DFT results

hafnon (HfSiO4), tin substituting for hafnium, charge -1, spin 1/2, about D2d symmetry, nucleus: Hf with 8 O at 2.08 to 2.27 Å, 6.59 Å from the atom with the most spin, mean of 4 alike / DD-PBE0 on HSE06 geometries (remark: this charge is never the stable one) / spin-up minus spin-down electron count in the atom's Voronoi cell: 0.001 electrons
wurtzite GaN (P63mc), interstitial Rh, charge +1, spin 1, about C3v symmetry, nucleus: Rh with 6 N at 2.22 to 2.43 Å and 6 Ga at 2.29 to 2.61 Å, part of the defect and with the most spin / r²SCAN on HSE06 geometries / spin-up minus spin-down electron count in the atom's Voronoi cell: 1.350 electrons
HfO2 (Pca21), W on Hf's site, charge -2, spin 1, about C1 symmetry, nucleus: Hf with 7 O at 2.05 to 2.24 Å, 3.39 Å from the atom with the most spin / DFT-HSE06 (remark: this charge is never the stable one; the electron may be partly the host's own) / spin-up minus spin-down electron count in the atom's Voronoi cell: 0.006 electrons / l = 0 projected spin population in the atom's PAW sphere: 0.001 electrons / integrated d spin density inside the atomic PAW sphere: 0.005 electrons
zinc-blende SiGe (F-43m), nickel substituting for silicon, an ordered alloy, charge -1, spin 1/2, about Cs symmetry, nucleus: Si with 4 Ge at 2.40 to 2.42 Å, 3.74 Å from the atom with the most spin, mean of 2 alike / DFT-HSE06 (remark: not the lowest state that a search found; not HSE06's ground state) / spin-up minus spin-down electron count in the atom's Voronoi cell: 0.013 electrons / l = 0 projected spin population in the atom's PAW sphere: 0.002 electrons / site-projected net spin of p character (PAW sphere): 0.004 electrons
HfZrO4 (Pc), yttrium substituting for hafnium, polar orthorhombic phase, Hf and Zr in alternate (001) planes, charge 0, spin 1/2, about C1 symmetry, nucleus: Y with 7 O at 2.15 to 2.43 Å, part of the defect, 4.66 Å from the atom with the most spin / DD-PBE0 on HSE06 geometries (remark: a lower, rearranged state exists; the defect's images may have set the spin's place) / spin-up minus spin-down electron count in the atom's Voronoi cell: 0.004 electrons
cassiterite (SnO2), cadmium substituting for tin, charge +1, spin 3/2, about C1 symmetry, nucleus: Cd with 6 O at 2.11 to 2.31 Å, part of the defect, 2.3 Å from the atom with the most spin / DD-PBE0 on HSE06 geometries / spin-up minus spin-down electron count in the atom's Voronoi cell: 0.147 electrons
4H-SiC (P63mc), P on Si's site next to Ti on Si's site, 4H polytype, charge 0, spin 1/2, on the quasi-cubic site of Si and the quasi-cubic site of Si, about C1 symmetry, nucleus: Si with 4 C at 1.84 to 1.90 Å, 3.19 Å from the atom with the most spin / DD-PBE0 on HSE06 geometries / spin-up minus spin-down electron count in the atom's Voronoi cell: 0.011 electrons
GaP, tantalum substituting for gallium, charge 0, spin 1, about Td symmetry, nucleus: Ta with 4 P at 2.42 to 2.43 Å, part of the defect and with the most spin / DD-PBE0 on HSE06 geometries / spin-up minus spin-down electron count in the atom's Voronoi cell: 1.298 electrons
theta-Al2O3, hafnium substituting for aluminum, charge 0, spin 1/2, on the Al site with 6 O at a mean 1.93 Å, about Cs symmetry, nucleus: Al with 6 O at 1.84 to 2.00 Å, 4.39 Å from the atom with the most spin / DFT-HSE06 / spin-up minus spin-down electron count in the atom's Voronoi cell: 0.007 electrons / l = 0 projected spin population in the atom's PAW sphere: 0.003 electrons / site-projected net spin of p character (PAW sphere): 0.003 electrons / integrated d spin density inside the atomic PAW sphere: 0.001 electrons
zinc-blende GaAs (F-43m), Ga on As's site next to Ga on As's site, charge +1, spin 1/2, about Cs symmetry, nucleus: Ga with 2 As at 2.42 Å and 2 Ga at 2.43 to 2.63 Å, 2.63 Å from the atom with the most spin / DFT-HSE06 (remark: the ground state is unsure) / spin-up minus spin-down electron count in the atom's Voronoi cell: 0.003 electrons / l = 0 projected spin population in the atom's PAW sphere: -0.003 electrons / site-projected net spin of p character (PAW sphere): -0.001 electrons / integrated d spin density inside the atomic PAW sphere: 0.003 electrons
alpha-quartz SiO2 (P3221), S on O's site next to interstitial O, charge +1, spin 1/2, about C1 symmetry, nucleus: Si with 3 O at 1.57 to 1.59 Å and 1 S at 2.17 Å, 2.17 Å from the atom with the most spin / DFT-HSE06 / spin-up minus spin-down electron count in the atom's Voronoi cell: 0.003 electrons / l = 0 projected spin population in the atom's PAW sphere: -0.002 electrons / site-projected net spin of p character (PAW sphere): -0.004 electrons
cubic Y2O3 (Ia-3), Ca on Y's site next to Hf on Y's site, charge -1, spin 1/2, on the Y site with 6 O at a mean 2.28 Å and the Y site with 6 O at a mean 2.28 Å, about C1 symmetry, nucleus: Y with 6 O at 2.24 to 2.38 Å, 3.8 Å from the atom with the most spin / DFT-HSE06 / spin-up minus spin-down electron count in the atom's Voronoi cell: 0.147 electrons / l = 0 projected spin population in the atom's PAW sphere: 0.007 electrons / site-projected net spin of p character (PAW sphere): 0.023 electrons / integrated d spin density inside the atomic PAW sphere: 0.067 electrons / f component of the site's PAW-sphere spin magnetisation: 0.004 electrons
Si, gallium substitutional next to a gold substitutional, charge +1, spin 1/2, about Cs symmetry, nucleus: Au with 3 Si at 2.42 to 2.44 Å and 1 Ga at 2.64 Å, part of the defect, 2.42 Å from the atom with the most spin / r²SCAN on HSE06 geometries / spin-up minus spin-down electron count in the atom's Voronoi cell: 0.149 electrons
AlN, manganese substituting for aluminum, charge +2, spin 1, about C3v symmetry, nucleus: Mn with 4 N at 1.80 to 1.81 Å, part of the defect and with the most spin / DFT-HSE06 / spin-up minus spin-down electron count in the atom's Voronoi cell: 2.205 electrons / l = 0 projected spin population in the atom's PAW sphere: 0.016 electrons / site-projected net spin of p character (PAW sphere): -0.015 electrons / integrated d spin density inside the atomic PAW sphere: 2.177 electrons
β-Ga2O3, lithium substituting for gallium next to chlorine substituting for oxygen, charge 0, spin 1/2, on the Ga site with 4 O at a mean 1.84 Å and the O site with 3 Ga at a mean 1.91 Å, about C1 symmetry, nucleus: Ga with 4 O at 1.83 to 1.86 Å, 3.22 Å from the atom with the most spin / DD-PBE0 on HSE06 geometries / spin-up minus spin-down electron count in the atom's Voronoi cell: -0.003 electrons
hexagonal GeO2, yttrium substituting for germanium, charge +2, spin 3/2, about C1 symmetry, nucleus: Y with 7 O at 1.98 to 2.81 Å, part of the defect, 3.3 Å from the atom with the most spin / DD-PBE0 on HSE06 geometries (remark: a lower, rearranged state exists; a state with opposed spins is lower; the ground state is unsure) / spin-up minus spin-down electron count in the atom's Voronoi cell: -0.012 electrons
InGaZnO4 (P2/m), zinc-on-gallium antisite next to tungsten substituting for indium, Ga and Zn ordered in rows, charge +1, spin 1/2, on the In site with 6 O at a mean 2.19 Å, about C1 symmetry, nucleus: W with 6 O at 1.87 to 2.07 Å, part of the defect and with the most spin / r²SCAN on HSE06 geometries / spin-up minus spin-down electron count in the atom's Voronoi cell: 0.744 electrons
monoclinic ZrO2 (P2_1/c), fluorine at an interstitial site next to titanium substituting for zirconium, charge -2, spin 1/2, about C1 symmetry, nucleus: Ti with 7 O at 1.97 to 2.44 Å, part of the defect and with the most spin / PBEsol on HSE06 geometries / spin-up minus spin-down electron count in the atom's Voronoi cell: 0.784 electrons
diamond-cubic Ge (Fd-3m), Bi on Ge's site next to C on Ge's site, at the measured lattice, charge 0, spin 1/2, about C3v symmetry, nucleus: Ge with 4 Ge at 2.45 Å, 8.37 Å from the atom with the most spin, mean of 3 alike / PBEsol on HSE06 geometries / spin-up minus spin-down electron count in the atom's Voronoi cell: 0.014 electrons
A-type La2O3, zirconium substituting for lanthanum next to fluorine substituting for oxygen, charge +1, spin 1/2, on the O site with 6 La at a mean 2.73 Å, about C1 symmetry, nucleus: La with 6 O at 2.32 to 2.66 Å and 1 F at 2.76 Å, 4.08 Å from the atom with the most spin / PBEsol on HSE06 geometries / spin-up minus spin-down electron count in the atom's Voronoi cell: 0.009 electrons
InP, indium-on-phosphorus antisite, charge +3, spin 1/2, about Cs symmetry, nucleus: P with 4 In at 2.56 to 2.60 Å, 3.31 Å from the atom with the most spin, mean of 2 alike / r²SCAN on HSE06 geometries (remark: this charge is never the stable one) / spin-up minus spin-down electron count in the atom's Voronoi cell: 0.078 electrons